Simulation summary

tetragonal YPd15Sn4 intermetallic (P4/mmm), (115) surface / DFT (r2SCAN) / surface energy 1.3 J/m²
rhombohedral Mg2Mn3O8 (magnesium manganese oxide) (R-3m), (01-15) surface / DFT (r2SCAN) (remark: may be polar) / surface energy 1.3 J/m²
orthorhombic FeCo3 intermetallic (Immm), (001) surface, another cut / DFT (r2SCAN) / surface energy 2.5 J/m²
LiCd2AlTe4 (I-4), (102) surface / DFT (r2SCAN) (remark: may be polar) / surface energy 0.4 J/m²
triclinic Cs2Co3FeTe4 (cesium cobalt iron telluride) (P1), (011) surface / DFT (r2SCAN) / surface energy 0.2 J/m²
tetragonal KAuSe2 (potassium gold selenide) (P4/mbm), (110) surface / r²SCAN+rVV10 / surface energy 0.4 J/m²
hexagonal FeSc2AlO6 (iron scandium aluminum oxide) (P-6m2), (10-13) surface / r²SCAN+U / surface energy 1.6 J/m²
Ca4ScAsS4 (I4/mmm), (110) surface / DFT (r2SCAN) / surface energy 0.5 J/m²
hexagonal YMn3B2 (yttrium manganese boride) (P6/mmm), (21-30) surface / DFT (r2SCAN) / surface energy 2.2 J/m²
TaMnAl (Cmcm), (112) surface / DFT (r2SCAN) / surface energy 2.5 J/m²
monoclinic Sr2La2Mn3AlSi4B12(20-1) (C2) / DFT (r2SCAN) / surface energy 1.4 J/m²
orthorhombic MnTc3O8 (manganese technetium oxide) (C222), (110) surface / DFT (r2SCAN) / surface energy 1.1 J/m²
tetragonal K3BAs2(212) (P42/mnm) / DFT (r2SCAN) (remark: perhaps lowered by a distortion) / surface energy 0.2 J/m²
orthorhombic Zr4O (zirconium oxide) (Cmce), (010) surface / DFT (r2SCAN) / surface energy 1.9 J/m²
orthorhombic nickel monophosphide(311) (Cmc21), no spin / DFT (r2SCAN) / surface energy 1.1 J/m²
TiAlSi2C3N (P3m1), (10-13) surface / DFT (r2SCAN) (remark: may be polar) / surface energy 2.8 J/m²
hexagonal LuRu3B2 (lutetium ruthenium boride) (P6/mmm), (11-20) surface / DFT (r2SCAN) / surface energy 2.3 J/m²
tetragonal FeGa intermetallic (P4/mmm), (112) surface / DFT (r2SCAN) / surface energy 1.4 J/m²
tetragonal osmium monoboride(103) (I41md) / DFT (r2SCAN) / surface energy 3.1 J/m²
orthorhombic Rb3SbTe4(230) (Pnma) / r²SCAN+rVV10 / surface energy 0.3 J/m²
hexagonal tungsten tetraboride(20-21) (P63/mmc) / DFT (r2SCAN) / surface energy 3.0 J/m²
orthorhombic LiNi2Fe3O4(BO3)2(201) (Pbam) / r²SCAN+U (remark: may be polar) / surface energy 1.0 J/m²
L10 PtHg(100) / DFT (r2SCAN) / surface energy 0.9 J/m²
Cs2SiP2 (Ibam), (130) surface / DFT (r2SCAN) / surface energy 0.2 J/m²